{"compound": "yttrium indium gallium oxide Y2InGaO6", "space_group": "P-6m2", "system": "biaxial ε∥ = -2%, (0001) plane", "method": "PBE0@PBE", "calculated lowest direct bandgap [eV]": 4.932}